First-principles data

Si, nearest-neighbor Si<sub>i</sub>–Sb<sub>Si</sub> pair, charge 0, spin 1/2, about Cs symmetry, nucleus: Si with 3 Si at 2.30 to 2.34 Å and 1 Sb at 2.45 Å, part of the defect, 2.45 Å from the atom with the most spin by r2SCAN on HSE06 geometries (remark: the isotropic part lacks core polarization) => isotropic hyperfine interaction with the ²⁹Si nucleus 4.28 MHz, anisotropic part b of the silicon-29 hyperfine interaction (where A∥ = a + 2b) -1.07 MHz